Simulation summary

| formula | symmetry | method | result |
|---|---|---|---|
| tetragonal Co₂ZrV₂ | I4/mmm, no. 139 | PBEsol | electronic DOS in a window of about ±0.2 eV centered on the Fermi energy 0.833 states/eV per atom; mean ρ0 × λ over crystal directions 27.58 10⁻¹⁶ Ω m²; resistivity–mean free path product in the basal plane 23.85 10⁻¹⁶ Ω m²; (ρλ)_c 40.16 10⁻¹⁶ Ω m²; VRH shear modulus G 45.14 GPa; aggregate Young's modulus Y (VRH) 124.6 GPa |
| monoclinic WMo₃Se₈ | Pm, no. 6 | LDA | average volume per atom 20 Å³ per atom |